Simulation summary

With RPBE, we obtain for the symmetric Σ17 (530)[001] tilt boundary in bcc Mo with Ta atoms at the interface (with 1.15 solute atoms per square nanometre) (remark: the same calculation in r2SCAN missed its lab check) a most negative segregation energy among the sites, from the most stable site in bulk Mo (negative = attractive) of -0.08 eV.